Simulation summary

* zinc-blende aluminum nitride, (110) facet, film thickness 6.2 Å: HSE06@PBE electron affinity 2.93 eV; vs lab value: AlN (phase not stated): electron affinity 1.9 eV (clean surface, approximate)
* HfGeSi4N8 [I-4, No. 82]: GFN1-xTB (tight binding) (remark: doubtful) hole mass (harmonic mean over directions) 6.498 m_e
* Zn2MgTe3 [Imm2, No. 44], (100) facet, film thickness 10.9 Å: DFT (LDA) ionization energy 5.55 eV
* Al2GaIn2N5 [R3m, No. 160], C_N defect (next to 3 Ga and 1 In), 1 of 15 replaced: HSEsol (remark: doubtful) net spin moment of the cell 0.000 μB, largest spin moment on one atom 0.003 μB
* IrRhCo2 [Pmm2, No. 25]: DFT (r2SCAN) (remark: doubtful: it includes the strain energy of another functional's geometry) energy of mixing from Co3Ir and Rh3Ir in the Pmm2 structure -27.50 meV/atom
* NbHfS4, 2D sheet: DFT-PBEsol (remark: doubtful) density of states within about 0.4 eV of the Fermi level 0.555 states/eV per atom
* Hf3Zr2N5 [Immm], (010) surface, 4.5 Å film: DFT (LDA) (remark: doubtful: it includes the strain energy of another functional's geometry) surface energy 2.03 J/m2
* Al2PAs [R3m, No. 160]: HSEsol computed band gap 2.04 eV
* CoIrSi2 [P2_1, No. 4], (001) facet, film thickness 4.6 Å: PET-OMat-S (machine-learned potential) surface energy 1.49 J/m2
* Ag2Mg [Immm, No. 71]: DFT-PBE density of states within about 0.2 eV of the Fermi level 0.292 states/eV per atom, mean Fermi velocity 12.39 10⁵ m/s
* AlSc2 [P6_3/mmc, No. 194], Ga_Al defect, 1 of 12 replaced: DFT (r2SCAN) substitution energy -0.48 eV
* barium zirconate (BaZrO3) [I4/mcm, No. 140], F_O defect (site 1 of 2), 1 of 18 replaced: SevenNet-0 (machine-learned potential) substitution energy -0.13 eV